Calculated properties

According to PET-OMat-S+D3(BJ) (machine-learned potential), Cs2AuP (Cmcm) has an elastic Debye temperature of 111.6 K.